Calculated properties

transition-state theory on rev-vdW-DF2//r2SCAN+rVV10 gives HfCl4 adsorbed on a full inhibitor layer of aniline (bound by aniline → C6H6N* + ½ H2; 3.5 per nm²) on (110)-oriented W with a (2×1) superstructure of O in threefold hollows (one O per two surface W atoms) (1.70 nm² cell, gas at 10 Pa) (remark: not checked against measurements; with estimated vibrations) a lg θeq for molecular adsorption at 250 °C, with no reactions considered of -10.3.